Computed values

With GGA-PBEsol, we obtain for MgCdCu2O4 (Pm) (+1.2% shear strain between [010] and [100]) a net magnetization of 0.14 μB per atom.